Simulation summary

At the PBEsol level, half-Heusler ScAuSn (-3% uniaxial deformation along [001]) shows an energy relative to the unstrained cell of 6.644 meV/atom and a uniaxial stress, positive in tension of -3.183 GPa. According to PBEsol, indium(II) sulfide (InS) [Pnnm] (-4.5% biaxial strain parallel to (010)) (remark: doubtful: it relaxed to a cell whose proportions differ from the given one's by over 8%) has a theoretical band gap of 0.17 eV. As measured, unstrained InS (orthorhombic, Pnnm) has a band gap of 1.9 eV.